Simulation summary

Calculations on a surface Ga atom (bonded to 3 N, and to C of the adsorbate; 0.1 Å above the adsorbate-free surface's top heavy atom) beside intact adsorbed AlMe3 on clean GaN(10-10) surface (1.01 nm⁻² coverage) with PBEsol ΔSCF on r2SCAN+rVV10 geometries (remark: its lab check passed, but had no case like this; partly dissociated, with a bond stretched by over 18%; its calibration, in a metal, may not carry over; at best metastable, as a reacted form is lower) yield a Ga 2p3/2 core-level binding energy (CLBE, from the surface's pre-adsorption vacuum level, aligned to one measured peak) of 1121.27 eV.